Calculated properties

r²SCAN+rVV10 run on SiO2(101) (α-cristobalite, 4.9 single silanols/nm²), band of the rock of CH3 bonded to Si (mixed with the antisymmetric Si-C stretch of CH3 bonded to Si; the 3rd highest in wavenumber of 3 such; 2 modes per cell) at the reacting site before the step O-SiMe3* + MoO2Cl2 → O-MoO2Cl* + SiMe3Cl (earlier: SiMe3(NMe2) binds at O-H and loses NMe2 as HNMe2), 1.6 nm² supercell (remark: such values missed their lab check in r2SCAN+rVV10; less sure, as it couples to atoms that were held) finished: intensity-weighted harmonic frequency ΣI_iω_i/ΣI_i = 666 cm^-1, harmonic frequency with H replaced by D = 502 cm^-1